Computed values

With DFT (r2SCAN), we obtain for Ba5F2HfN4 in Amm2 (remark: signs depend on the cell's orientation) a d32 (SHG) of -46.1 pm/V, a d31 (SHG) of 23.2 pm/V and a d33 (SHG) of 1.93 pm/V.